[r²SCAN] PbPd₅Si (P4/mmm): maximum ρλ over the transport axes = 36.4 ×10⁻¹⁶ Ω m²
[r²SCAN] SrY2CrN4 (Cmcm): Sr 4d contribution to N(E_F) in states per eV per Sr atom = 0.061, Y 4d contribution to N(E_F) in states per eV per Y atom = 0.075, Cr 3d contribution to N(E_F) in states per eV per Cr atom = 0.73, N 2p contribution to N(E_F) in states per eV per N atom = 0.13
[r2SCAN+rVV10] ordered Hg₀.₅Zn₀.₅S (Pnma): calculated smallest same-k valence-to-conduction gap with SOC = 1.18 eV
[r2SCAN+U] GdCr₃B₄O₁₂ (R32): compression modulus = 192 GPa
[r2SCAN+U+rVV10] MoO(HSO4)(SO4) (P21/c): hole effective mass along b = 26 m_0
[r²SCAN] FeCm₄OS₆ (P6₃mc): Fe spin moment magnitude (with SOC) = 3.37 Bohr magnetons, Cm spin moment magnitude (with SOC) = 6.17 Bohr magnetons, spin contribution to the total magnetic moment with SOC = 2.84 μB per formula unit
[r²SCAN] RuCoBiSrO₆ (Pc): mean combined spin moment of each Co atom and the polarization it induces = 2.97 Bohr magnetons, mean combined spin moment of each Ru atom and the polarization it induces = 2.79 Bohr magnetons
[r²SCAN] Nb₈HfB₁₂ (Immm): elastic constant C44 = 241 GPa, elastic constant C55 = 210 GPa, elastic constant C66 = 255 GPa